Computed values

Experimentally, AgGaS2 (I-42d) has a size of the birefringence of 0.053 (single crystal, negative (ne < no)).
Task: estimate the r²SCAN with independent particles and G0W0's gap, at long wavelengths result for chalcopyrite AgGaS2 (I-42d) (on the r2SCAN structure).
Answer: birefringence 0.0531